Simulation summary

B3LYP-D4/C-PCM run on first transition state in the aqueous cleavage of the Si-N bond of Si(OSiH3)3-NHSiH3 (a cluster model of silicon oxynitride) by HF with H3O⁺, 3 further explicit waters, etchant at 1 mol/L, its parts already together, associative path; at this point: Si-F forms and 2 H transfers finished: distance between the central Si and the leaving N = 1.852 angstrom, magnitude of the unstable-mode frequency = 209 cm-1, d(Si–F) of the forming bond = 2.339 angstrom, attack angle relative to the bond to the leaving group = 179 deg